Q: What does mTASK give for substitutional tungsten on the niobium site (W_Nb) in Rb2NbSeCl5 [I4mm, tetragonal] (1 in 4)?
A: The net spin magnetization integrated over the cell is 0.998 Bohr magnetons and the largest atomic spin magnetic moment is 1.213 Bohr magnetons.